DFT results

Task: estimate the VASP (PBEsol) result for 4H-SiC, doped with 10^20.5 cm⁻³ Al, grown at 2200 °C with anion share 0.8.
Answer: log10 of the p-type carrier density in 1/cm³ 20.50, acceptor ionization energy 0.160 eV, log₁₀ solid solubility (cm⁻³) 20.68 and supersaturation of the dopant -0.176 eV

Task: estimate the VASP (PBEsol with hybrid band edges) result for germanium containing 10^17.8 gallium atoms per cm³, grown in a 10^−1 bar hydrogen atmosphere at 600 °C and then heat-treated at 300 °C.
Answer: log10 of the p-type carrier density in 1/cm³ 17.80 and supersaturation of the dopant -0.939 eV

Q: What does VASP (PBEsol with hybrid band edges) give for potassium-doped SnSe with a dopant concentration of 10^20.1 cm⁻³, annealed at 275 °C after growth at 700 °C, an anion share of 1 and a hydrogen partial pressure of 10^−2.5 bar?
A: The log10 of the p-type carrier density in 1/cm³ is 20.12 and the base-10 logarithm of the compensating charge per cubic centimeter is 16.88.

Q: What does VASP (PBEsol with hybrid band edges) give for SnS, doped with 10^18.9 cm⁻³ K, grown at 500 °C with anion share 1?
A: The log10 of the p-type carrier density in 1/cm³ is 19.35, the acceptor ionization energy is 0.00140 eV, the base-10 logarithm of the compensating charge per cubic centimeter is 12.84 and the supersaturation of the dopant is -0.146 eV.